Simulation summary

At the r2SCAN+SOC level, K2ZrF6 (C2/c) shows a ΔE_f of -3.70 eV/atom. At the DFT (LDA) level, PtSnTe (Pca2₁) (remark: doubtful: it includes the strain energy of another functional's geometry) shows a ΔE_f of -0.56 eV/atom. According to DFT-r2SCAN, V₂AlFe₅ (C222) (remark: doubtful) has a ΔE_f of -0.07 eV/atom. At the DFT-r2SCAN level, Sr3Au6Zn3Al2Ga (F222) shows a ΔE_f of -0.62 eV/atom.